DFT results

Crystal; Space group; Case; Functional; Result
TiSnPTe₂; -; two-dimensional (2D) nanosheet; DFT-PBE; "mean nearest-neighbour (NN) spacing 2.715 Å; thickness between the outermost atoms 6.389 Å; a 3.773 Å; unit-cell edge length b 7.189 Å; mean distance between the tin site and the 6 closest atoms 2.902 Å"
NbSiC2; P3m1; +1.6% biaxial strain in the (0001) plane, other dimensions held; DFT-PBE; "mean nearest-neighbour (NN) spacing 1.988 Å; distance from carbon to the closest atom in its first coordination shell 1.909 Å; d_max from C to its first coordination shell 2.176 Å"
rock-salt YSb; -; on the lattice of YBi; DFT (r2SCAN); "mean nearest-neighbour (NN) spacing 3.161 Å; mean distance between the antimony site and the 6 closest atoms 3.161 Å"
BiIr2NbS8; Pmn21; +2% biaxial strain in the (001) plane, other dimensions held; r2SCAN+D3(BJ); "mean nearest-neighbour (NN) spacing 2.425 Å; distance from sulfur to the closest atom in its first coordination shell 2.311 Å; d_max from S to its first coordination shell 2.678 Å"
CaHCl; No. 129; on the lattice of SrHCl; DFT-PBE; "mean nearest-neighbour (NN) spacing 2.662 Å; mean distance between the calcium site and the 4 closest atoms 2.436 Å"
Ge₅C₇; No. 156; -3% biaxial strain in the (0001) plane, other dimensions held; rVV10; "mean nearest-neighbour (NN) spacing 1.816 Å; distance from carbon to the closest atom in its first coordination shell 1.495 Å; d_max from C to its first coordination shell 1.918 Å"
monoclinic HfO2; P21/c; +5.4% shear strain between [001] and [010]; DFT-PBE; "mean nearest-neighbour (NN) spacing 2.069 Å; distance from hafnium to the closest atom in its first coordination shell 2.033 Å; d_max from Hf to its first coordination shell 2.353 Å"
WMo₃N₄; No. 10; +3% uniaxial strain along [010], other dimensions held; DFT-PBE; "mean nearest-neighbour (NN) spacing 2.190 Å; distance from tungsten to the closest atom in its first coordination shell 2.182 Å; d_max from W to its first coordination shell 2.191 Å"
WP₂; No. 12; +1% biaxial strain in the (010) plane, other dimensions held; DFT-PBEsol; "mean nearest-neighbour (NN) spacing 2.399 Å; distance from tungsten to the closest atom in its first coordination shell 2.479 Å; d_max from W to its first coordination shell 3.151 Å"
InPO4; P3121; +3% shear strain between [1-100] and [11-20]; DFT (r2SCAN); "mean nearest-neighbour (NN) spacing 1.619 Å; distance from indium to the closest atom in its first coordination shell 2.029 Å; d_max from In to its first coordination shell 2.063 Å"
LiAgF₂; No. 8; -2.4% uniaxial strain along [100], other dimensions held; DFT-PBEsol; "mean nearest-neighbour (NN) spacing 2.030 Å; distance from fluorine to the closest atom in its first coordination shell 1.885 Å; d_max from F to its first coordination shell 2.042 Å"
YTe₃; No. 63; +1.5% shear strain between [010] and [001]; PBE+D3(BJ); "mean nearest-neighbour (NN) spacing 3.090 Å; distance from tellurium to the closest atom in its first coordination shell 3.023 Å; d_max from Te to its first coordination shell 3.281 Å"
Ge₂TiO₆; No. 139; on the lattice of Hf2TiO6; DFT-PBEsol; "mean nearest-neighbour (NN) spacing 2.141 Å; mean distance between the germanium site and the 8 closest atoms 2.142 Å"
MgGePBi; R3m; +1.6% uniaxial strain along [1-100], other dimensions held; DFT-PBE; "mean nearest-neighbour (NN) spacing 2.713 Å; distance from magnesium to the closest atom in its first coordination shell 2.737 Å; d_max from Mg to its first coordination shell 2.737 Å"
GeSi₅; No. 12; +2% uniaxial strain along [010], other dimensions held; DFT-PBEsol; "mean nearest-neighbour (NN) spacing 2.367 Å; distance from silicon to the closest atom in its first coordination shell 2.353 Å; d_max from Si to its first coordination shell 2.417 Å"
Ga₄Se₃S; No. 156; +2% uniaxial strain along [1-100], other dimensions held; PBE+D3(BJ); "mean nearest-neighbour (NN) spacing 2.450 Å; distance from gallium to the closest atom in its first coordination shell 2.400 Å; d_max from Ga to its first coordination shell 2.490 Å"
Ta₃HfC₂; No. 194; on the lattice of Ta3AlC2; DFT-PBEsol; "mean nearest-neighbour (NN) spacing 2.273 Å; mean distance between the hafnium site and the 12 closest atoms 3.002 Å"
BaSr2Ti3O9; P-3m1; +2% biaxial strain in the (0001) plane, other dimensions held; DFT-PBE; "mean nearest-neighbour (NN) spacing 2.171 Å; distance from oxygen to the closest atom in its first coordination shell 2.010 Å; d_max from O to its first coordination shell 2.018 Å"
MgSnO₂; No. 74; +1.5% uniaxial strain along [010], other dimensions held; PBE+D3(BJ); "mean nearest-neighbour (NN) spacing 2.067 Å; distance from oxygen to the closest atom in its first coordination shell 2.013 Å; d_max from O to its first coordination shell 2.231 Å"
Cu2GaAlSe4; I-4; +3% uniaxial strain along [100], other dimensions held; DFT-PBEsol; "mean nearest-neighbour (NN) spacing 2.423 Å; distance from copper to the closest atom in its first coordination shell 2.416 Å; d_max from Cu to its first coordination shell 2.418 Å"
BaF2; Fm-3m; on the lattice of SrF2; DFT-PBEsol; "mean nearest-neighbour (NN) spacing 2.493 Å; mean distance between the barium site and the 8 closest atoms 2.493 Å"
GeGa₂Te₄; No. 160; +1.6% biaxial strain in the (0001) plane, other dimensions held; rev-vdW-DF2; "mean nearest-neighbour (NN) spacing 2.825 Å; distance from gallium to the closest atom in its first coordination shell 2.762 Å; d_max from Ga to its first coordination shell 3.085 Å"
MgGeSb₂; No. 33; +1% biaxial strain in the (001) plane, other dimensions held; DFT-PBEsol; "mean nearest-neighbour (NN) spacing 2.692 Å; distance from germanium to the closest atom in its first coordination shell 2.645 Å; d_max from Ge to its first coordination shell 2.671 Å"
MgLaYO₄; No. 107; on the lattice of MgLaScO4; DFT-PBEsol; "mean nearest-neighbour (NN) spacing 2.034 Å; avg. 1NN shell distance (Y site) 2.162 Å"
Fe₅Ni₂; No. 12; +2.4% biaxial strain in the (001) plane, other dimensions held; DFT-PBE; "mean nearest-neighbour (NN) spacing 2.470 Å; distance from iron to the closest atom in its first coordination shell 2.470 Å; d_max from Fe to its first coordination shell 3.054 Å"
LaTaO4; P4/mmm; on the lattice of LuTaO4; DFT-PBEsol; "mean nearest-neighbour (NN) spacing 2.129 Å; mean distance between the lanthanum site and the 4 closest atoms 2.306 Å"
Zr₅Bi₃P; No. 193; on the lattice of Zr5Bi3As; DFT-PBE; "mean nearest-neighbour (NN) spacing 2.869 Å; mean distance between the phosphorus site and the 8 closest atoms 2.731 Å"
Nb₅C₆; No. 193; on the lattice of Nb5N6; DFT-PBEsol; "mean nearest-neighbour (NN) spacing 2.145 Å; mean distance between the carbon site and the 5 closest atoms 2.154 Å"
V₄C₃N; No. 221; on the lattice of Ti4C3N; DFT-PBEsol; "mean nearest-neighbour (NN) spacing 2.138 Å; mean distance between the vanadium site and the 6 closest atoms 2.138 Å"
SnS2; -; sheet, -0.8% uniaxial strain along a shortest lattice vector; DFT-PBE; "mean nearest-neighbour (NN) spacing 2.590 Å; thickness between the outermost atoms 2.966 Å; distance from sulfur to the closest atom in its first coordination shell 2.590 Å; d_max from S to its first coordination shell 2.604 Å; lateral strain ε_lat (in-plane) 0.241 %"
Ni₄GeSi; No. 31; +2% uniaxial strain along [010], other dimensions held; DFT-PBEsol; "mean nearest-neighbour (NN) spacing 2.332 Å; distance from germanium to the closest atom in its first coordination shell 2.326 Å; d_max from Ge to its first coordination shell 2.769 Å"
Nb₂VRe; No. 10; +2% uniaxial strain along [010], other dimensions held; DFT-PBEsol; "mean nearest-neighbour (NN) spacing 2.696 Å; distance from rhenium to the closest atom in its first coordination shell 2.699 Å; d_max from Re to its first coordination shell 2.755 Å"